Calculated properties

CF2 on the Si(100)-(2×1):Cl surface, one Cl on every dimer atom, coverage 0.85 per nm², reacted: its C on 2 Si, inserted into a surface bond, and in the surface 1 Si-Si bond opened / HSE06-D3//r2SCAN+rVV10 (remark: not checked against measurements; other products may be lower) / energy change on reactive adsorption of the gas-phase molecule (negative if exothermic): -2.09 eV
GeF4 adsorbed on the α-cristobalite SiO2 (101) surface (4.9 single silanols nm⁻²), coverage 0.61 per nm², reacted: split into GeOHF3 (with OH from the surface, unbound) and F (on Si), 1 Ge-F bond opened / RPBE-D3//r2SCAN+rVV10 (remark: the same calculation in r2SCAN+rVV10 missed its lab check; other products may be lower) / energy change on reactive adsorption of the gas-phase molecule (negative if exothermic): -0.72 eV